First-principles data

Crystal, Symmetry, Case, measured, Theory, Remark, Result
tricobalt phosphide, P4/nmm, -, -, DFT (PBEsol), -, formation energy -0.5 eV per atom
ordered SrHf0.5Zr0.5N2, R-3m, temperature: 300, -, "derived from AMSET without the carriers' screening of phonons (r2SCAN's bands fitted to HSE06's, with spin-orbit coupling), and from the phonons' Boltzmann equation (r2SCAN)", -, peak figure of merit with electrons at 300 K for the calculated lattice 0.08
GaP3N6, Fdd2, -, -, r2SCAN meta-GGA, -, formation energy -0.5 eV per atom
V2TiO7, R-3, -, -, r2SCAN+U+rVV10, -, density 2.94 g/cm³
Cu3NaS2(0001) surface, R-3m, -, -, r2SCAN+rVV10, -, surface energy 0.4 J/m²
ordered Hf0.125Zr0.875N, Fm-3m, -, -, r2SCAN meta-GGA, -, density 8.04 g/cm³; energy above competing phases 24 meV/atom; cohesive energy 7.21 eV/atom; states at Fermi level 0.31 per eV per atom
TaSi, Pnma, -, -, r2SCAN meta-GGA, -, net magnetic moment 0.0 μB per atom
Nb4Al2MgO10, Pnnm, -, -, r2SCAN meta-GGA, -, net magnetic moment 0.0 μB per atom
V2Ti4Bi3K3O18, P2, -, -, "r2SCAN, at 0 K, by one route", -, spontaneous polarisation 125.8 μC/cm²
Al2Fe5Si6, I-4, -, -, r2SCAN meta-GGA, -, net magnetic moment 0.0 μB per atom
CsAlTe2, C2/c, -, -, "Meep, on r2SCAN+rVV10 with the gap of HSE06", -, wire-grid extinction ratio at 248 nm 43.9 dB; wire-grid transmittance at 248 nm 39 %
V2Ga2PtTe7, P63/mmc, -, -, r2SCAN+D4, -, largest atomic moment 2.45 μB; magnetisation 0.00 T; lead of parallel spins over the best other order -79 meV per magnetic atom
Sn21Au2Ba4, Fmm2, -, -, r2SCAN meta-GGA, -, bulk modulus 41 GPa
ordered Sr0.75Ca0.25B2O4(110) surface, P2, -, -, r2SCAN meta-GGA, -, surface energy 0.8 J/m²
beta-NaFeO2-type lithium iron dioxide, -, -, -, "r2SCAN+U, with HSE06's ε∞", -, static dielectric constant 8
Pt5Te6, R-3m, (0001) surface, -, r2SCAN+D4, -, work function 4.7 eV
Sn2HfCa3N6, P-3m1, -, -, r2SCAN+rVV10, -, net magnetic moment 0.0 μB per atom
ZnAg2SiTe4, I-42m, -, -, r2SCAN+rVV10, -, net magnetic moment 0.0 μB per atom
AlIn2Sb3(001) surface, I-4m2, -, -, r2SCAN+rVV10, -, surface energy 0.7 J/m²
delafossite CuAlO2, R-3m, -, "linear thermal expansion coefficient 11 10⁻⁶/K (delafossite, along a)", r2SCAN meta-GGA, -, "mean linear thermal expansion at 300 K in the full quasi-harmonic approximation by r2SCAN 6.6 10⁻⁶/K; share of the positive part of the expansion at 300 K that modes with a negative Grüneisen parameter cancel, by r2SCAN 0.00 %; ratio of the lattice thermal conductivity to the linear expansion at 300 K in r2SCAN 9.77 MW/m"
Ti9Co2MgI6, Pmm2, -, -, r2SCAN meta-GGA, the magnetic order is undecided, net magnetic moment 0.1 μB per atom
SrNi2P2, I4/mmm, "(116) surface, no spin", -, r2SCAN meta-GGA, -, work function 3.5 eV
ZnMnO2, I-42d, -, -, r2SCAN+U, -, density 5.05 g/cm³; energy above competing phases 15 meV/atom
Ga4Zn3N6, Pnnm, temperature: 300, -, r2SCAN meta-GGA, -, lattice thermal conductivity along c at 300 K by the Boltzmann equation in r2SCAN 55.24 W/(m K)
Ca2Cu9Au, Cmmm, -, -, r2SCAN meta-GGA, -, volume 15 Å³ per atom
W2V2BiTbO12, Pc, temperature: 300, -, Boltzmann equation in r2SCAN+U, -, "mean width of the phonons, as a share of their frequency, in r2SCAN+U at 300 K 2.0 %; share of the lattice thermal conductivity that is tunnelling between modes at 300 K by the Boltzmann equation in r2SCAN+U 14.95 %"
TaCaN2, R-3m, -, -, r2SCAN meta-GGA, -, density 8.61 g/cm³; energy above competing phases 16 meV/atom; cohesive energy 6.34 eV/atom; states at Fermi level 0.31 per eV per atom
TiGaS2, P63/mmc, -, -, r2SCAN meta-GGA, -, net magnetic moment 0.0 μB per atom
Rb4Au3Br, Im-3m, carriers: holes, -, "PBEsol, with the gap widened to HSE06's", -, electronic permittivity with the gap widened to HSE06's 4.8; static permittivity with the gap widened to HSE06's 9.7
Zn4HgSr(11-20) surface, P-6m2, -, -, r2SCAN meta-GGA, -, surface energy 0.8 J/m²
AlSbO4, Cmmm, -, -, DD-RSH-CAM with spin-orbit coupling, -, theoretical excess of the least direct gap over the band gap by DD-RSH-CAM 0.00 eV
CuCaO3, Pnma, -, -, r2SCAN meta-GGA, -, density 4.81 g/cm³; energy above competing phases 164 meV/atom; cohesive energy 4.43 eV/atom; states at Fermi level 0.50 per eV per atom